Crystal & Space group & Case & Theory & Density of electronic states g(E) within roughly 0.4 eV on either side of the Fermi level [states/eV per atom] \\
\hline
ordered Mg$_{0.5}$Zn$_{0.5}$Ag & Fm$\bar{3}$m & - & SOGGA & 0.276 \\
molybdenum phosphide & P3m1 & substitutional Cu impurity at the Mo site (CuMo), sublattice concentration 1/18 & r2SCAN+SOC & 0.366 \\